Simulation summary

OsGa2 (space group Fddd), (001) surface, 10.9 Å film | DFT-HSE06 (remark: doubtful: it includes the strain energy of another functional's geometry) | surface formation energy: 2.12 J m⁻²
MgZn5SeTe5 (space group P3m1), Sb substituting for Mg, 1 in 4 | DFT-PBEsol | net spin magnetization integrated over the cell: 1 Bohr magnetons | maximum atom-resolved spin moment: 0.321 Bohr magnetons
hexagonal Ba7SrS8 (space group P-6m2) | DFT-PBEsol | formation energy referenced to the P63/mmc phases of BaS and SrS: 6.352 meV per atom
Mo2GaC MAX phase (space group P63/mmc), Mg substituting for Ga, 1 in 8 | DFT-r2SCAN | near-Fermi-level density of states (DOS, window half-width ≈ 0.4 eV): 0.534 states/eV per atom